Computed values

Calculations on vacancy-mediated Ru diffusion in Mo₃Si [Pm3̄n, #223] (occupying the Mo lattice site, associated with a missing Mo atom) with PBEsol on r2SCAN geometries (remark: not checked against measurements; an upper bound; activation energies built on it missed their lab check) yield an activation energy for migration in the [010] direction of 3.00 eV, an upper bound on the 3D migration barrier of 3.02 eV and an E_saddle,max (solute hops) − E_min (solute–vacancy pair) of 2.41 eV.
Calculations on vacancy-mediated Y diffusion in IrAl [Pm3̄m, #221] (occupying the Al lattice site, associated with a missing Al atom) with PBEsol on r2SCAN geometries (remark: not checked against measurements; activation energies built on it missed their lab check) yield an Em (3D) of 2.24 eV and an E_saddle,max (solute hops) − E_min (solute–vacancy pair) of 2.24 eV.
With DFT (r2SCAN), we obtain for diffusion of the pair of substitutional P and a vacancy on Al sites along the coincidence interface of Al3Sc(111) with Ta-terminated WC-type TaN(0001) (1:4 surface unit cells, twist angle 0°, in-plane strain in TaN of -1.6% and -1.6%) (remark: this method missed its lab check; an idealized interface) a migration barrier Em, [101̄] direction of 1.16 eV, a migration barrier Em, [1̄21̄] direction of 1.16 eV, a minimum migration barrier over directions, relative to the bulk value of -0.13 eV and a migration barrier in the easiest direction minus the bulk's, plus the segregation energy of -0.30 eV.
With PBEsol on r2SCAN geometries, we obtain for vacancy-mediated Na diffusion in Ru₂Al₃ [I4/mmm, #139] (occupying the Al lattice site, associated with a missing Al atom) (remark: not checked against measurements; an upper bound; activation energies built on it missed their lab check) an activation energy for migration within the (001) plane of 1.24 eV, an upper bound on the 3D migration barrier of 3.51 eV and an E_saddle,max (solute hops) − E_min (solute–vacancy pair) of 0.23 eV.
Calculations on diffusion of the pair of substitutional Cu and a vacancy on Ta sites along the (10-13) twin boundary in WC-type TaN with DFT (r2SCAN) (remark: not checked against measurements) yield a migration barrier Em, [12̄10] direction of 2.38 eV and a migration barrier Em, [303̄2̄] direction of 5.31 eV.
With optB86b-vdW on r2SCAN geometries, we obtain for vacancy-mediated Pd diffusion in Hf [P6₃/mmc, #194] (occupying the Hf lattice site, associated with a missing Hf atom) (remark: not checked against measurements) an activation energy for migration within the (001) plane of 0.73 eV, an upper bound on the 3D migration barrier of 0.80 eV, an E_saddle,max (solute hops) − E_min (solute–vacancy pair) of 0.73 eV and an impurity–vacancy binding energy (positive if attractive) of 0.06 eV.
Calculations on He migration by the interstitial mechanism in rutile SnO2 [P42/mnm] (path: the lowest for long-range travel along one line, charge 0) with DFT-PBEsol (remark: not checked against measurements) yield an Em of 0.12 eV, an activation volume for migration (positive when the barrier increases with pressure) of 0.7 Å3, a strain derivative of the migration barrier for biaxial strain in the (001) plane (tensile positive) of -16 meV/% and a dE_m/dε (uniaxial stress ∥ [100], tensile ε > 0) of -3 meV/%.
Calculations on vacancy-mediated Cd diffusion in Ti₂AlN [P6₃/mmc, #194] (occupying the Al lattice site, associated with a missing Al atom) with optB86b-vdW on r2SCAN geometries (remark: not checked against measurements; activation energies built on it missed their lab check) yield an activation energy for migration within the (001) plane of 0.71 eV and an E_saddle,max (solute hops) − E_min (solute–vacancy pair) of 0.63 eV.